First-principles data

Sc5ZrP6 [C2/m], (010) surface, 16.7 Å film | r²SCAN+SOC (remark: doubtful: it includes the strain energy of another functional's geometry) | surface energy per unit area 1.6 J/m^2
VBiO3 [Pnma], (100) surface, 8.4 Å film | PET-OMat-S (machine-learned potential) | surface energy per unit area 0.8 J/m^2
YAgS<sub>2</sub>(100) surface [P2/m], 6.5 Å thin film | r2SCAN meta-GGA | surface energy per unit area 0.4 J/m^2
CaCo<sub>2</sub>Si<sub>2</sub>(100) surface [I4/mmm], 11.5 Å thin film | DFT-LDA (remark: doubtful: it includes the strain energy of another functional's geometry) | surface energy per unit area 2.1 J/m^2
WRu2Si [P4/mmm], (110) surface, 4.0 Å film | r2SCAN meta-GGA | surface energy per unit area 2.8 J/m^2
CaLa<sub>2</sub>Pt<sub>2</sub>PdSn<sub>3</sub>(110) surface [Amm2], 7.9 Å thin film | r²SCAN+SOC (remark: doubtful: it includes the strain energy of another functional's geometry) | surface energy per unit area 1.2 J/m^2
CoNi<sub>2</sub>Zn(100) surface [I4/mmm], 3.5 Å thin film | HSE06 hybrid DFT (remark: doubtful: it includes the strain energy of another functional's geometry) | surface energy per unit area 1.5 J/m^2
PuOBr(100) surface [P4/nmm], 6.1 Å thin film | optPBE-vdW (remark: doubtful: it includes the strain energy of another functional's geometry) | surface energy per unit area 0.9 J/m^2
GaAsO4 [C2221], (110) surface, 5.0 Å film | HSE06 hybrid DFT | surface energy per unit area 0.5 J/m^2
Sc<sub>2</sub>Te(100) surface [C2/m], 22.5 Å thin film | GGA-PBEsol | surface energy per unit area 0.6 J/m^2
Ca<sub>2</sub>CrN<sub>3</sub>(100) surface [P-1], 4.7 Å thin film | HSE06 hybrid DFT | surface energy per unit area 0.9 J/m^2
SnGe3C2 [P3m1], (11-20) surface, 7.2 Å film | GGA-PBEsol | surface energy per unit area 0.9 J/m^2
Sc6Sn2O [Fm-3m], (111) surface, 20.5 Å film | MACE-MPA-0 (machine-learned potential) | surface energy per unit area 1.1 J/m^2
MnFe<sub>3</sub>Co<sub>2</sub>(010) surface [Cmmm], 11.9 Å thin film | MEAM (force field) | surface energy per unit area 2.2 J/m^2
Pd(111) surface, 4.5 Å thin film | GGA-PBEsol | surface energy per unit area 1.7 J/m^2; vs experimental value: Pd (fcc, Fm-3m): mean surface energy = 2.1 J/m²
AuCu<sub>2</sub>InSn<sub>4</sub>(11-20) surface [P-3m1], 10.8 Å thin film | GGA-PBEsol | surface energy per unit area 0.7 J/m^2